Calculated properties

Pd1 S1 Se1 (P3m1, no. 156), ultrathin sheet, 5-layer / DFT (r2SCAN) / density of states within about 0.2 eV of the Fermi level 0.320 states/eV per atom
AgCuAu2Sn2 (Cmme), (110) surface, 10.6 Å film / HISS / density of states within about 0.2 eV of the Fermi level 0.288 states/eV per atom
Nb4B2SnAs (P-6m2), (11-20) surface, 8.3 Å film / SOGGA / density of states within about 0.2 eV of the Fermi level 0.574 states/eV per atom
V1 W3 (Fm-3m, no. 225), (110) surface, slab thickness = 8.8 Å / DFT (r2SCAN) (remark: doubtful) / density of states within about 0.2 eV of the Fermi level 0.650 states/eV per atom
Pt3 Rh1 (R-3m, no. 166), (11-20) surface, slab thickness = 12.4 Å / BEEF-vdW / density of states within about 0.2 eV of the Fermi level 1.866 states/eV per atom
Al1 Co1 Hf1 Ir1 (F-43m, no. 216) / DFT-PBEsol / density of states within about 0.2 eV of the Fermi level 0.374 states/eV per atom / mean Fermi velocity 3.863 10⁵ m/s / spin polarisation near the Fermi level 51.59 % / shear modulus (Hill average) 83.19 GPa / Young's modulus (Hill average) 220.0 GPa / elastic constant C11 282.7 GPa
In2 Ti1 (Cmmm, no. 65), (100) surface, slab thickness = 8.5 Å / hybrid DFT (HSE06) / density of states within about 0.2 eV of the Fermi level 0.443 states/eV per atom
Au1 Bi2 Y1, (101) surface slab, ~8 Å thick ({112} of the parent tetragonal lattice), outermost Bi replaced by P / DFT (r2SCAN) / density of states within about 0.2 eV of the Fermi level 0.446 states/eV per atom
TiSi2-type TiGe2, (001) surface, slab thickness = 6.5 Å / DFT-PBEsol / density of states within about 0.2 eV of the Fermi level 1.051 states/eV per atom
Ir2 Mo1, (001) surface slab, approximately 11 Å in thickness, {0001}-oriented in the parent hexagonal frame, nickel in place of the outermost iridium / DFT (r2SCAN) / density of states within about 0.2 eV of the Fermi level 0.909 states/eV per atom
BaCaZn (C2/m), (010) surface, 8.9 Å film / DFT (LDA) / density of states within about 0.2 eV of the Fermi level 0.901 states/eV per atom
Co1 Ge1 Sc2 Si1 (C2/m, no. 12) / r²SCAN+rVV10 / density of states within about 0.2 eV of the Fermi level 0.576 states/eV per atom
D019 WIr3, (10-11) surface, slab thickness = 9.7 Å / hybrid DFT (HSE06) (remark: doubtful) / density of states within about 0.2 eV of the Fermi level 0.571 states/eV per atom
Fe2 Si1 (P-3m1, no. 164), (11-20) surface, slab thickness = 3.9 Å / SOGGA / density of states within about 0.2 eV of the Fermi level 0.889 states/eV per atom / spin polarisation near the Fermi level -15.35 % / largest spin moment on one atom 2.046 μB
Hf1 Sb1 Te1 (Immm, no. 71) / TM / density of states within about 0.2 eV of the Fermi level 0.174 states/eV per atom
Au1 Bi6 Pd3 Sb2 (R-3, no. 148), (0001) surface, slab thickness = 7.9 Å / DFT (r2SCAN) (remark: doubtful: the cells may differ in a second way, such as a distortion that only some of them made, so their differences needn't come from the stated change) / density of states within about 0.2 eV of the Fermi level 0.473 states/eV per atom
C1 Si3 Sn2 (Cm, no. 8), (010) surface, slab thickness = 5.8 Å / hybrid DFT (HSE06) / density of states within about 0.2 eV of the Fermi level 0.239 states/eV per atom
MoAs2 (C2/m), (110) surface, 12.1 Å film / DFT-PBEsol / density of states within about 0.2 eV of the Fermi level 0.578 states/eV per atom
Mo6 V1 (R-3m, no. 166), (0001) surface, slab thickness = 18.8 Å / DFT-PBEsol / density of states within about 0.2 eV of the Fermi level 0.628 states/eV per atom
Ag3 Ba1 Sb2 (C2/m, no. 12), (100) surface, slab thickness = 7.9 Å / HISS / density of states within about 0.2 eV of the Fermi level 0.141 states/eV per atom
Ag1 Rh2 Sn2, (100) surface slab, slab thickness of about 11 Å, surface indexed in the ordered cell / hybrid DFT (HSE06) / density of states within about 0.2 eV of the Fermi level 0.378 states/eV per atom
La1 Pd1 Rh1 Si2 (I-4m2, no. 119), (100) surface, slab thickness = 6.2 Å / DFT-PBEsol / density of states within about 0.2 eV of the Fermi level 0.714 states/eV per atom
Ca3 Ge2 In3 Ir1 (P-62m, no. 189), (10-10) surface, slab thickness = 12.6 Å / DFT (r2SCAN) / density of states within about 0.2 eV of the Fermi level 0.571 states/eV per atom
BaRu2Ge2 (Fddd), (100) surface, 11.0 Å film / AM05 / density of states within about 0.2 eV of the Fermi level 0.699 states/eV per atom